Computed values

r²SCAN run on Cd2Sn3S4 (R-3m) finished: volumetric mass density = 5.10 g/cm3, energy above the lowest-energy combination of other phases = 418 meV atom⁻¹, cohesive energy = 2.80 eV/atom, Fermi-level density of states = 0.34 per eV per atom
r²SCAN run on K2GaAlS4 (I-4) finished: volumetric mass density = 2.51 g/cm3, energy above the lowest-energy combination of other phases = 55 meV atom⁻¹, cohesive energy = 3.83 eV/atom
r2SCAN+rVV10 run on BaMg2Sb2 (P-3m1) finished: volumetric mass density = 4.44 g/cm3, energy above the lowest-energy combination of other phases = -112 meV atom⁻¹, cohesive energy = 3.25 eV/atom; vs experiment: density = 4.47 g/cm³ (Al2CaSi2 type, X-ray density)
r²SCAN run on Au2Hf2O5 (C2/m) finished: volumetric mass density = 10.85 g/cm3, energy above the lowest-energy combination of other phases = 92 meV atom⁻¹, cohesive energy = 6.22 eV/atom, Fermi-level density of states = 0.12 per eV per atom
r²SCAN run on AlRhZrO5 (Pc) finished: volumetric mass density = 6.01 g/cm3, energy above the lowest-energy combination of other phases = 60 meV atom⁻¹, cohesive energy = 6.28 eV/atom
r²SCAN run on Ni4Pd3Cu (P4mm) finished: volumetric mass density = 10.34 g/cm3, energy above the lowest-energy combination of other phases = 60 meV atom⁻¹, cohesive energy = 4.33 eV/atom, Fermi-level density of states = 0.83 per eV per atom
r²SCAN run on ZnNbF6 (P-1) finished: volumetric mass density = 4.13 g/cm3, energy above the lowest-energy combination of other phases = 20 meV atom⁻¹, cohesive energy = 4.64 eV/atom
r²SCAN run on FeRuO4 (I4_1md) finished: volumetric mass density = 5.92 g/cm3, energy above the lowest-energy combination of other phases = -7 meV atom⁻¹, cohesive energy = 5.05 eV/atom